{"compound": "unfunctionalized MgO(100)", "system": "ordered monolayer of the thiol C18H38S (R-SH → RS* + H*, R = octadecyl, H* on a surface anion), 3.25 molecules/nm², 2 per cell", "method": "optB88-vdW on rev-vdW-DF2 geometries", "remark": "this kind of calculation missed its lab check; such changes were mostly too negative; protons moved, so the layer isn't quite the equation's product", "change in work function on coating (the step in the vacuum level, with no band bending) [eV]": 0.58}
{"compound": "unfunctionalized TiN(100)", "system": "ordered monolayer of the thiol C12H23F3S (R-SH → RS* + ½ H2, R = 12,12,12-trifluorododecyl), 3.2 molecules/nm², 2 per cell", "method": "rev-vdW-DF2", "remark": "this kind of calculation missed its lab check; such changes were mostly too negative", "change in work function on coating [eV]": 2.03}